Calculated properties

## magnesium oxide in Fm-3m, (N(O)–Li(Mg)) defect complex, charge -1, spin 1/2, about C4v symmetry, nucleus: Mg with 5 O at 2.08 to 2.15 Å and 1 N at 2.10 Å, 2.1 Å from the atom with the most spin, mean of 4 alike
HSE06 results
²⁵Mg nuclear quadrupole coupling constant: -5.80 MHz
EFG asymmetry (V_xx − V_yy)/V_zz: 0.27
Voronoi atomic spin population ρ: -0.002 electrons
PAW-sphere s spin population of the atom: -0.002 electrons
net p-electron spin within the atom's projector augmented-wave sphere: -0.002 electrons